{"formula": "rhombohedral LaAlO3", "sg": "R-3c, no. 167", "case": "niobium substituting for aluminum, 1 in 8", "xc": "GGA-PBEsol", "net spin moment of the cell [μB]": 2, "largest spin moment on one atom [μB]": 0.801}
{"formula": "Ag6NbSbSe6Te2", "sg": "R3m, no. 160", "xc": "HSE", "calculated band gap [eV]": 1.55}
{"formula": "Pb5S2Se3", "sg": "Immm", "case": "(100) surface, 8.5 Å film", "xc": "HSE", "electron affinity [eV]": 3.32}
{"formula": "HfV3In2C2", "sg": "P3m1, no. 156", "case": "(11-20)-oriented surface, 7.6 Å film", "xc": "r²SCAN", "work function [eV]": 3.66}
{"formula": "Mg2Pb2SnS5", "sg": "R-3m, no. 166", "case": "(11-20)-oriented surface, 5.9 Å film", "xc": "HSE", "calculated band gap [eV]": 0.77}
{"formula": "MoCoRhCu", "sg": "I-4m2, no. 119", "xc": "SevenNet-l3i5 (machine-learned potential)", "volume [Å³/atom]": 12.9}
{"formula": "InGa3N2As2", "sg": "P3m1, no. 156", "case": "(11-20)-oriented surface, 5.4 Å film", "xc": "HSE03", "calculated band gap [eV]": 1.12}
{"formula": "Y2Ir4RhB4", "sg": "Fmmm, no. 69", "case": "nickel substituting for iridium (site 1 of 2), 1 in 12", "xc": "GGA-PBEsol", "substitution energy [eV]": 0.78}
{"formula": "Cd2HgS2Se", "sg": "Cmc21, no. 36", "case": "(100)-oriented surface, 6.3 Å film", "xc": "DFT-LDA", "ionization energy [eV]": 5.87}
{"formula": "RuCoCu2Al6", "sg": "P3m1, no. 156", "xc": "r²SCAN", "volume [Å³/atom]": 14.5}
{"formula": "Rb4Au2O", "sg": "C2/m, no. 12", "xc": "SevenNet-l3i5 (machine-learned potential)", "volume [Å³/atom]": 35.5}
{"formula": "CsRbNbCl4Br2", "sg": "I-4m2", "xc": "vdW-DF-cx", "energy of formation [eV/atom]": -2.05}
{"formula": "Ta3Mo", "sg": "Pmma, no. 51", "case": "(001)-oriented surface, 9.2 Å film", "xc": "SCAN+rVV10", "remark": "doubtful: it includes the strain energy of another functional's geometry", "surface energy [J/m2]": 2.80}
{"formula": "Ru2AlSi", "sg": "P4/mmm, no. 123", "case": "copper substituting for ruthenium, 1 in 16", "xc": "r²SCAN", "remark": "doubtful", "substitution energy [eV]": 1.03}
{"formula": "ZnTe", "sg": "F-43m, no. 216", "case": "manganese substituting for zinc, 1 in 16", "xc": "SevenNet-l3i5 (machine-learned potential)", "substitution energy [eV]": 0.66}
{"formula": "O1-NiO2", "case": "cobalt substituting for nickel, 1 in 9", "xc": "vdW-DF-cx", "remark": "doubtful: it includes the strain energy of another functional's geometry", "substitution energy [eV]": -0.48}
{"formula": "Y3Ru2In", "sg": "P4/mmm, no. 123", "xc": "PET-OMat-S (machine-learned potential)", "energy of formation [eV/atom]": -0.42}
{"formula": "ilmenite-type ZnTiO3", "case": "silver substituting for titanium, 1 in 8", "xc": "v2-sregTM", "calculated widest gap near the Fermi level [eV]": 1.946, "calculated gap between filled and empty levels [eV]": 0.000, "measured": "undoped ZnTiO3 (R-3): band gap = 3.1 eV"}
{"formula": "Sn3S4Se2", "sg": "R3, no. 146", "case": "two-dimensional structure, 1 layer", "xc": "r²SCAN+D3(BJ)", "cleavage energy [J/m2]": 0.29}
{"formula": "Cu2CdGeSe3Te", "sg": "Cm, no. 8", "xc": "GGA-PBEsol", "remark": "doubtful: the k-points may have missed a band edge, or a crossing of bands", "calculated gap between filled and empty levels [eV]": 0.028}
{"formula": "Cu2HgSiS3Se", "sg": "Cm", "case": "(010) surface, 7.8 Å film", "xc": "HSE", "calculated smallest direct gap [eV]": 2.203}
{"formula": "SrRh2Ga2", "sg": "Fddd, no. 70", "case": "(010)-oriented surface, 7.8 Å film", "xc": "r²SCAN", "mean distance to the nearest neighbour [Å]": 2.581, "distance between the film's outermost nuclei [Å]": 6.462, "shortest distance between two atoms [Å]": 2.403}
{"formula": "Pd5Ag7", "sg": "C2/m, no. 12", "case": "(100)-oriented surface, 19.3 Å film", "xc": "GGA-PBEsol", "surface energy [J/m2]": 1.41}
{"formula": "SrI4", "sg": "P-1, no. 2", "xc": "GGA-PBEsol", "lattice constant a [Å]": 6.213, "lattice constant b [Å]": 8.713, "lattice constant c [Å]": 8.799}